| compound | space group | method | bulk modulus [GPa] |
|---|---|---|---|
| monoclinic Cd2AgInS4 | Cm, monoclinic | r²SCAN | 57 |
| hexagonal Mg2InN | P63/mmc, hexagonal | PBEsol | 64 |
| monoclinic ScIn2Al2N5 | Cm, monoclinic | PBEsol | 160 |
| tetragonal NbV5W4 | P4/mmm, tetragonal | MACE-MPA-0 (machine-learned potential) | 248 |
| Co2Pd3 | R-3m | MEAM (force field) | 216 |
| monoclinic ZrMoS2Te2 | Cm, monoclinic | rVV10 | 41 |
| orthorhombic Sr2CaO3 | Fddd, orthorhombic | MACE-MPA-0 (machine-learned potential) | 89 |
| hexagonal FePt5 | P-62m, hexagonal | MEAM (force field) | 271 |